Simulation summary

At the HSE06 level, Zr on the Hf site in monoclinic HfO2 (P2_1/c) (charge -1, spin 1/2, about C1 symmetry, nucleus: Hf with 7 O at 2.06 to 2.25 Å, 3.41 Å from the atom with the most spin) (remark: hardly checked against measurements for such a metal; the orbital term is left out, and may be large; the isotropic part lacks core polarization) shows a ¹⁷⁷Hf isotropic hyperfine parameter a_iso of 12.9 MHz and a dipolar ¹⁷⁷Hf hyperfine coupling constant T (A∥ = a_iso + 2T) of -0.69 MHz.